Within r²SCAN molecular dynamics, the recoil ejection of ZrF from the surface of fluorinated ($\bar{1}$11)-oriented surface of monoclinic-phase ZrO$_{2}$ with fluorine at 18.0 atoms per square nanometre (17.5 eV recoil along the outward surface normal applied to ZrF as a unit, bridging ligands included, 3 Zr-O, 3 Zr-F and 1 F-Zr surface bonds, Zr 2.30 Å beneath the topmost atom, 1.33 nm² supercell, T = 0 K, single MD trajectory, fragment taken as the kicked atoms with any ligands carried along, less any that detached) (remark: may be off, as the trajectory didn't conserve energy well) is found to have a sphere-integrated spin magnetization of the escaping fragment at 365.72 fs of 0.00 μ_B.
Within r²SCAN molecular dynamics, the recoil ejection of HfCl from the surface of reconstructed clean monoclinic HfO$_{2}$(001) in which each replaced O then gave way to 2 Cl, at 5.7 per nm² (single trajectory, 10.42 eV kick to the whole HfCl group along the outward normal (2 Hf-O and 3 Hf-Cl surface bonds, Hf 2.26 Å below the topmost atom), 1.06 nm² cell at 0 K, fragment taken as the kicked atoms with the ligands they carried, less any lost on the way) (remark: may be off, as the trajectory didn't conserve energy well) is found to have a sphere-integrated spin magnetization of the escaping fragment at 344.74 fs of 0.00 μ_B, a sphere-integrated spin magnetization of the escaping fragment at 553.18 fs of 0.00 μ_B, a sphere-integrated spin magnetization of the escaping fragment at 734.17 fs of 0.00 μ_B, a sphere-integrated spin magnetization of the escaping fragment at 863.11 fs of 0.00 μ_B and a sphere-integrated spin magnetization of the escaping fragment at 960.09 fs of 0.00 μ_B.
The recoil ejection of SiH from the surface of Si0.5Ge0.5(100)-(2×1), with one H on each dimer atom (kick 50° from the outward normal at a random open azimuth to the group SiH as a whole, which has 3 Si-Ge bonds to the surface and whose Si lies 1.47 Å below the highest atom, 1.22 nm² cell at 0 K, one trajectory after a recoil of 8.626 eV, the departing fragment being the kicked atoms with any ligands that hung on them, less any that have broken away) was studied in r²SCAN molecular dynamics, where its sphere-integrated spin magnetization of the escaping fragment at 10.83 fs equals 0.00 μ_B, its sphere-integrated spin magnetization of the escaping fragment at 23.6 fs equals 0.00 μ_B, its sphere-integrated spin magnetization of the escaping fragment at 40.92 fs equals 0.01 μ_B, its sphere-integrated spin magnetization of the escaping fragment at 62.96 fs equals 0.14 μ_B, its sphere-integrated spin magnetization of the escaping fragment at 86.08 fs equals 0.15 μ_B and its sphere-integrated spin magnetization of the escaping fragment at 110.96 fs equals 0.17 μ_B.
Within r²SCAN molecular dynamics, the recoil ejection of F from the surface of hydrogen-terminated silicon (100)-(2×1) with singly capped dimer atoms, modified by adding 2.5 × 10¹⁴ cm⁻² of HF (kick along the outward normal to the F atom, which has 1 F-Si bond to the surface and is outermost, 1.18 nm² cell at 0 K, one trajectory after a recoil of 5.077 eV, the departing fragment being the kicked atoms with any ligands that hung on them, less any that have broken away) (remark: may be off, as the trajectory didn't conserve energy well) is found to have a sphere-integrated spin magnetization of the escaping fragment at 7.81 fs of 0.00 μ_B, a sphere-integrated spin magnetization of the escaping fragment at 16.73 fs of 0.00 μ_B, a sphere-integrated spin magnetization of the escaping fragment at 51.23 fs of 0.00 μ_B, a sphere-integrated spin magnetization of the escaping fragment at 67.73 fs of 0.00 μ_B, a sphere-integrated spin magnetization of the escaping fragment at 148.73 fs of 0.05 μ_B and a sphere-integrated spin magnetization of the escaping fragment at 282.23 fs of 0.08 μ_B.
Within r²SCAN molecular dynamics, the recoil ejection of SO from the surface of one-layer MoS$_{2}$ bearing 8.6 added O atoms per nm² (outward-normal kick to SO (2× S-O surface bonds, S at −3.25 Å relative to the highest atom), 1.40 nm² cell area, 0 K, one trajectory, 3.075 eV recoil, fragment comprising the kicked atoms and ligands that remained bound to them, less any that dissociated) (remark: may be off, as the trajectory didn't conserve energy well) is found to have a sphere-integrated spin magnetization of the escaping fragment at 15.52 fs of 0.04 μ_B, a sphere-integrated spin magnetization of the escaping fragment at 33.97 fs of 0.13 μ_B, a sphere-integrated spin magnetization of the escaping fragment at 53.7 fs of 0.22 μ_B, a sphere-integrated spin magnetization of the escaping fragment at 74.37 fs of 0.13 μ_B, a sphere-integrated spin magnetization of the escaping fragment at 95.37 fs of 0.21 μ_B and a sphere-integrated spin magnetization of the escaping fragment at 119.37 fs of 0.10 μ_B.
The recoil ejection of Al from the surface of (110) surface of aluminum, initially bare, with 6.7 chlorine atoms added per square nanometer (kick along the outward normal to the Al atom, which has 7 Al-Al and 2 Al-Cl bonds to the surface and lies 2.08 Å below the highest atom, 0.90 nm² cell at 0 K, one trajectory after a recoil of 8.192 eV, the departing fragment being the kicked atoms with any ligands that hung on them, less any that have broken away) was studied in r²SCAN molecular dynamics, where its sphere-integrated spin magnetization of the escaping fragment at 143.04 fs equals 0.00 μ_B, its sphere-integrated spin magnetization of the escaping fragment at 162.52 fs equals 0.18 μ_B and its sphere-integrated spin magnetization of the escaping fragment at 188.38 fs equals 0.11 μ_B.
The recoil ejection of Si(CH3)2 from the surface of amorphous SiO2 with 4.1 Si-CH3 per nm² (kick along the outward normal to the group Si(CH3)2 as a whole, which has 2 Si-O bonds to the surface and whose Si lies 2.64 Å below the highest atom, 1.45 nm² cell at 0 K, one trajectory after a recoil of 15.83 eV, the departing fragment being the kicked atoms with any ligands that hung on them, less any that have broken away) was studied in r²SCAN molecular dynamics (remark: a learned potential made the glass), where its sphere-integrated spin magnetization of the escaping fragment at 7.45 fs equals 0.00 μ_B, its sphere-integrated spin magnetization of the escaping fragment at 15.94 fs equals 0.00 μ_B, its sphere-integrated spin magnetization of the escaping fragment at 24.02 fs equals 0.00 μ_B, its sphere-integrated spin magnetization of the escaping fragment at 35.1 fs equals 0.00 μ_B, its sphere-integrated spin magnetization of the escaping fragment at 46.32 fs equals 0.00 μ_B and its sphere-integrated spin magnetization of the escaping fragment at 57.96 fs equals 0.00 μ_B.